Computed values

1. pristine (0001) surface of hexagonal La2O3, ordered monolayer of the sulfonic acid C4H10O3S (R-SO3H → RSO3* + H*, R = butyl, H* on a surface anion), 4.99 molecules per nm², 2 per cell: BEEF-vdW on rev-vdW-DF2 geometries (remark: not checked against measurements; includes a rearrangement of the surface) monolayer formation energy per molecule from the uncoated substrate and the vapor (negative values favorable) -1.76 eV
2. bare Pt(111) substrate, ordered monolayer of the alkyne C14H26 (R-C≡CH → RCC* + ½ H2, R = dodecyl), 3.75 molecules per nm², 1 per cell: BEEF-vdW on rev-vdW-DF2 geometries (remark: not checked against measurements) monolayer formation energy per molecule from the uncoated substrate and the vapor (negative values favorable) -1.54 eV, φ (uncoated substrate) 5.92 eV
3. bare monoclinic ZrO2(001) substrate, ordered monolayer of the phosphonic acid C8H19O3P (R-PO(OH)2 → RPO3H* + H*, R = octyl, H* on a surface anion), 2.48 molecules per nm², 2 per cell: r2SCAN+rVV10 on rev-vdW-DF2 geometries (remark: not checked against measurements; the surface may rebuild to a lower form; protons moved, so the layer isn't quite the equation's product; includes a rearrangement of the surface) monolayer formation energy per molecule from the uncoated substrate and the vapor (negative values favorable) -4.53 eV
4. clean NiAl(110) surface, ordered monolayer of the carboxylic acid C7HF5O2 (R-COOH → RCOO* + ½ H2, R = pentafluorophenyl), 4.33 molecules per nm², 2 per cell: rev-vdW-DF2 (remark: not checked against measurements) monolayer formation energy per molecule from the uncoated substrate and the vapor (negative values favorable) -1.93 eV, ΔE_rxn per unit area (vs uncoated surface + gas, negative if exothermic) -8.3 eV/nm², φ (uncoated substrate) 4.89 eV
5. bare W(110) substrate, ordered monolayer of the carboxylic acid C8H8O2 (R-COOH → RCOO* + ½ H2, R = benzyl), 4.04 molecules per nm², 2 per cell: rev-vdW-DF2 (remark: not checked against measurements) monolayer formation energy per molecule from the uncoated substrate and the vapor (negative values favorable) -2.57 eV, ΔE_rxn per unit area (vs uncoated surface + gas, negative if exothermic) -10.4 eV/nm², φ (uncoated substrate) 5.07 eV
6. bare MgO(100), ordered monolayer of the thiol C18H38S (R-SH → RS* + H*, R = octadecyl, H* on a surface anion), 4.55 molecules per nm², 2 per cell: r2SCAN+rVV10 on rev-vdW-DF2 geometries (remark: not checked against measurements; protons moved, so the layer isn't quite the equation's product) monolayer formation energy per molecule from the uncoated substrate and the vapor (negative values favorable) -2.14 eV
7. bare Ni(111) substrate, ordered monolayer of the sulfonic acid C4H10O3S (R-SO3H → RSO3* + ½ H2, R = butyl), 4.81 molecules per nm², 1 per cell: optB88-vdW on rev-vdW-DF2 geometries (remark: not checked against measurements) monolayer formation energy per molecule from the uncoated substrate and the vapor (negative values favorable) -1.64 eV
8. bare wurtzite ZnO(10-10), ordered monolayer of the thiol C6H5F9S (R-SH → RS* + H*, R = 1H,1H,2H,2H-perfluorohexyl, H* on a surface anion), 2.98 molecules per nm², 1 per cell: BEEF-vdW on rev-vdW-DF2 geometries (remark: not checked against measurements) monolayer formation energy per molecule from the uncoated substrate and the vapor (negative values favorable) -2.21 eV
9. bare Rh(111) substrate, ordered monolayer of the alcohol C4H10O (R-OH → RO* + ½ H2, R = butyl), 4.6 molecules per nm², 2 per cell: optB88-vdW on rev-vdW-DF2 geometries (remark: not checked against measurements) monolayer formation energy per molecule from the uncoated substrate and the vapor (negative values favorable) -0.70 eV
10. clean rutile TiO2(110), ordered monolayer of the thiol C7H8S (R-SH → RS* + H*, R = benzyl, H* on a surface anion), 3.49 molecules per nm², 2 per cell: optB88-vdW on rev-vdW-DF2 geometries (remark: not checked against measurements; sensitive to the slab's thickness; protons moved, so the layer isn't quite the equation's product) monolayer formation energy per molecule from the uncoated substrate and the vapor (negative values favorable) -1.49 eV
11. bare tetragonal SrTiO3(001), SrO-ended, ordered monolayer of the thiol C18H38S (R-SH → RS* + H*, R = octadecyl, H* on a surface anion), 4.95 molecules per nm², 3 per cell: rev-vdW-DF2 (remark: not checked against measurements; protons moved, so the layer isn't quite the equation's product) monolayer formation energy per molecule from the uncoated substrate and the vapor (negative values favorable) -2.59 eV, ΔE_rxn per unit area (vs uncoated surface + gas, negative if exothermic) -12.8 eV/nm²
12. (0001)-oriented alpha-quartz SiO2 substrate with 9.7 geminal surface hydroxyls per nm², ordered monolayer of the aminosilane C11H19NSi (O-H* + R-SiMe2(NMe2) → O-SiMe2R* + HNMe2, R = benzyl), 1.95 molecules per nm², 2 per cell: BEEF-vdW on rev-vdW-DF2 geometries (remark: not checked against measurements) monolayer formation energy per molecule from the uncoated substrate and the vapor (negative values favorable) -0.85 eV
13. bare Ta(110) substrate, ordered monolayer of the carboxylic acid C13H23F3O2 (R-COOH → RCOO* + ½ H2, R = 12,12,12-trifluorododecyl), 4.35 molecules per nm², 1 per cell: rev-vdW-DF2 (remark: not checked against measurements; a carboxylate has bent over, and binds through its carbon too) monolayer formation energy per molecule from the uncoated substrate and the vapor (negative values favorable) -4.30 eV, ΔE_rxn per unit area (vs uncoated surface + gas, negative if exothermic) -18.7 eV/nm²
14. clean rutile SnO2(110), ordered monolayer of the carboxylic acid C7H6O2 (R-COOH → RCOO* + H*, R = phenyl, H* on a surface anion), 3.11 molecules per nm², 2 per cell: optB88-vdW on rev-vdW-DF2 geometries (remark: not checked against measurements; sensitive to the slab's thickness) monolayer formation energy per molecule from the uncoated substrate and the vapor (negative values favorable) -2.76 eV
15. diamond(111) fully terminated by H, one H per top-layer C atom, ordered monolayer of the alkene C20H40 (C-H* + R-CH=CH2 → C-CH2CH2R*, R = octadecyl), 5.21 molecules per nm², 2 per cell: r2SCAN+rVV10 on rev-vdW-DF2 geometries (remark: not checked against measurements) monolayer formation energy per molecule from the uncoated substrate and the vapor (negative values favorable) -1.91 eV
16. clean RuAl(110) surface, ordered monolayer of the phosphonic acid C4H11O3P (R-PO(OH)2 → RPO3* + H2, R = butyl), 3.19 molecules per nm², 2 per cell: r2SCAN+rVV10 on rev-vdW-DF2 geometries (remark: not checked against measurements; r2SCAN+rVV10's magnetism here may be an artefact; the molecules pull a cation off the surface, and may etch it) monolayer formation energy per molecule from the uncoated substrate and the vapor (negative values favorable) -2.82 eV
17. β-Si3N4(0001) terminated with 6.0 OH nm⁻² and 6.0 NH nm⁻², ordered monolayer of the silanetriol C12H25F3O3Si (O-H* + R-Si(OH)3 → O-Si(OH)2R* + H2O, R = 12,12,12-trifluorododecyl), 2 molecules per nm², 1 per cell: BEEF-vdW on rev-vdW-DF2 geometries (remark: not checked against measurements; the silanes aren't cross-linked; the uncoated surface has a lower, rebuilt form) monolayer formation energy per molecule from the uncoated substrate and the vapor (negative values favorable) -1.37 eV
18. bare Ir(111) substrate, ordered monolayer of the carboxylic acid C3H6O2 (R-COOH → RCOO* + ½ H2, R = ethyl), 4.49 molecules per nm², 2 per cell: r2SCAN+rVV10 on rev-vdW-DF2 geometries (remark: not checked against measurements; a thicker slab probably binds a little more strongly) monolayer formation energy per molecule from the uncoated substrate and the vapor (negative values favorable) -1.17 eV
19. clean RuO2(110) surface, ordered monolayer of the sulfonic acid C8H18O3S (R-SO3H → RSO3* + H*, R = octyl, H* on a surface anion), 3.4 molecules per nm², 2 per cell: rev-vdW-DF2 (remark: not checked against measurements; r2SCAN+rVV10's magnetism here may be an artefact; without spin, though the layer may be magnetic) monolayer formation energy per molecule from the uncoated substrate and the vapor (negative values favorable) -3.09 eV, ΔE_rxn per unit area (vs uncoated surface + gas, negative if exothermic) -10.5 eV/nm²
20. clean TiN(100) surface, ordered monolayer of C6H6O (R-OH → RO* + ½ H2, R = phenyl), 3.74 molecules per nm², 1 per cell: optB88-vdW on rev-vdW-DF2 geometries (remark: not checked against measurements) monolayer formation energy per molecule from the uncoated substrate and the vapor (negative values favorable) -1.89 eV
21. bare Ag(111) substrate, ordered monolayer of the alcohol C4H10O (R-OH → RO* + ½ H2, R = butyl), 5.56 molecules per nm², 2 per cell: BEEF-vdW on rev-vdW-DF2 geometries (remark: not checked against measurements) monolayer formation energy per molecule from the uncoated substrate and the vapor (negative values favorable) 0.39 eV, φ (uncoated substrate) 4.65 eV
22. bare Cu(110), ordered monolayer of the amine C8H19N (R-NH2 → RNH2*, R = octyl), 3.72 molecules per nm², 1 per cell: BEEF-vdW on rev-vdW-DF2 geometries (remark: not checked against measurements; a thicker slab binds a little more weakly) monolayer formation energy per molecule from the uncoated substrate and the vapor (negative values favorable) -1.06 eV
23. bare Co(0001) substrate, ordered monolayer of the thiol C18H38S (R-SH → RS* + ½ H2, R = octadecyl), 4.76 molecules per nm², 1 per cell: rev-vdW-DF2 (remark: not checked against measurements) monolayer formation energy per molecule from the uncoated substrate and the vapor (negative values favorable) -3.15 eV, ΔE_rxn per unit area (vs uncoated surface + gas, negative if exothermic) -15.0 eV/nm², φ (uncoated substrate) 5.22 eV
24. clean GaN(10-10) surface, ordered monolayer of C6H6O (R-OH → RO* + H*, R = phenyl, H* on a surface anion), 3.04 molecules per nm², 1 per cell: optB88-vdW on rev-vdW-DF2 geometries (remark: not checked against measurements) monolayer formation energy per molecule from the uncoated substrate and the vapor (negative values favorable) -3.37 eV
25. bare Au(111) substrate, ordered monolayer of the sulfonic acid C4H10O3S (R-SO3H → RSO3* + ½ H2, R = butyl), 4.58 molecules per nm², 1 per cell: BEEF-vdW on rev-vdW-DF2 geometries (remark: not checked against measurements; without the herringbone reconstruction) monolayer formation energy per molecule from the uncoated substrate and the vapor (negative values favorable) -0.01 eV, φ (uncoated substrate) 5.34 eV
26. clean ZrN(100) surface, ordered monolayer of the carboxylic acid C11H5F17O2 (R-COOH → RCOO* + ½ H2, R = 1H,1H,2H,2H-perfluorodecyl), 3.18 molecules per nm², 2 per cell: optB88-vdW on rev-vdW-DF2 geometries (remark: not checked against measurements) monolayer formation energy per molecule from the uncoated substrate and the vapor (negative values favorable) -4.19 eV
27. bare TiC(100), ordered monolayer of the phosphonic acid C8H19O3P (R-PO(OH)2 → RPO3H* + ½ H2, R = octyl), 4.29 molecules per nm², 2 per cell: BEEF-vdW on rev-vdW-DF2 geometries (remark: not checked against measurements) monolayer formation energy per molecule from the uncoated substrate and the vapor (negative values favorable) -1.74 eV, φ (uncoated substrate) 4.65 eV
28. clean β-Ga2O3(010), ordered monolayer of C6H6O (R-OH → RO* + H*, R = phenyl, H* on a surface anion), 2.91 molecules per nm², 2 per cell: optB88-vdW on rev-vdW-DF2 geometries (remark: not checked against measurements; the uncoated surface has a lower, rebuilt form) monolayer formation energy per molecule from the uncoated substrate and the vapor (negative values favorable) -2.43 eV
29. hydroxylated α-Al2O3(1-102) with 4.1 μ1-OH and 4.1 bridging OH per nm², ordered monolayer of the aminosilane C22H49NSi (O-H* + R-SiMe2(NMe2) → O-SiMe2R* + HNMe2, R = octadecyl), 2.05 molecules per nm², 1 per cell: r2SCAN+rVV10 on rev-vdW-DF2 geometries (remark: not checked against measurements) monolayer formation energy per molecule from the uncoated substrate and the vapor (negative values favorable) -2.42 eV
30. bare Ru(10-10), ordered monolayer of the thiol C12H26S (R-SH → RS* + ½ H2, R = dodecyl), 4.36 molecules per nm², 1 per cell: r2SCAN+rVV10 on rev-vdW-DF2 geometries (remark: not checked against measurements) monolayer formation energy per molecule from the uncoated substrate and the vapor (negative values favorable) -3.49 eV, φ (uncoated substrate) 4.83 eV
31. bare CoSi2(111), ending in a Si-Co-Si trilayer, ordered monolayer of the thiol C10H5F17S (R-SH → RS* + ½ H2, R = 1H,1H,2H,2H-perfluorodecyl), 3.28 molecules per nm², 2 per cell: rev-vdW-DF2 (remark: not checked against measurements) monolayer formation energy per molecule from the uncoated substrate and the vapor (negative values favorable) -2.00 eV, ΔE_rxn per unit area (vs uncoated surface + gas, negative if exothermic) -6.6 eV/nm², φ (uncoated substrate) 5.32 eV
32. 4H-SiC(0001), with one OH on each top Si atom, ordered monolayer of the aminosilane C16H37NSi (O-H* + R-SiMe2(NMe2) → O-SiMe2R* + HNMe2, R = dodecyl), 2.04 molecules per nm², 1 per cell: BEEF-vdW on rev-vdW-DF2 geometries (remark: not checked against measurements; on the hexagonally stacked one of this polytype's two terraces) monolayer formation energy per molecule from the uncoated substrate and the vapor (negative values favorable) -0.89 eV